Computed values

ordered BaZn2AlSi0.5Ge0.5 (Amm2, orthorhombic), -2.25% strain applied along the [001] axis; r2SCAN meta-GGA; frequency of the lowest Γ-point optical mode (negative values denote imaginary frequencies): 53.24 cm⁻¹